| compound | symmetry | system | functional | remark | result | experimental value |
|---|---|---|---|---|---|---|
| InBiPBr | - | sheet, under +2% of biaxial strain in its plane | DFT-HSE06 | - | calculated max. energy gap near E$_{F}$ 0.551 eV; calculated energy of the lowest unoccupied state relative to the highest occupied state 0.247 eV | - |
| Cd3SSeTe | P3m1 | Br-for-S substitution (Br_S) (site 2 of 2), 1-in-6 replacement | r²SCAN+rVV10 | - | calculated max. energy gap near E$_{F}$ 0.300 eV; calculated energy of the lowest unoccupied state relative to the highest occupied state 0.000 eV | - |
| kesterite Ag2ZnGeS4 | I-4 | In substituting for Ge, 1 in 4 | DFT (LDA) | - | calculated max. energy gap near E$_{F}$ 0.835 eV; calculated energy of the lowest unoccupied state relative to the highest occupied state 0.000 eV | undoped Ag2ZnGeS4 (tetragonal, I-42m): band gap 2.5 eV |
| WZ AlAs | - | neutral arsenic on the aluminum site (AsAl), 36 atoms per supercell | HSE06@PBE | - | calculated max. energy gap near E$_{F}$ 1.052 eV; calculated energy of the lowest unoccupied state relative to the highest occupied state 1.052 eV | undoped AlAs (F-43m): band gap 2.16 eV (298 K) |
| zinc-blende ScN | - | - | PBE0 | - | calculated max. energy gap near E$_{F}$ 4.369 eV; calculated energy of the lowest unoccupied state relative to the highest occupied state 4.369 eV | ScN (Fm-3m): band gap 0.9 eV |
| Pb$_{2}$HfZrO$_{6}$ | R3m, No. 160 | neutral hydrogen interstitial ($\mathrm{H_{i}}$), 30 atoms per supercell | revPBE | doubtful | calculated max. energy gap near E$_{F}$ 0.870 eV | - |
| zinc-blende AlP | - | lead substitutional on aluminum (PbAl), site fraction 1/16 | PBE0 | - | calculated max. energy gap near E$_{F}$ 1.833 eV; calculated energy of the lowest unoccupied state relative to the highest occupied state 0.000 eV | undoped AlP (F-43m): band gap 2.45 eV (300 K, indirect) |
| MgCdSSe | P3m1 | - | DFT-PBEsol | - | calculated max. energy gap near E$_{F}$ 1.625 eV; calculated energy of the lowest unoccupied state relative to the highest occupied state 1.625 eV | - |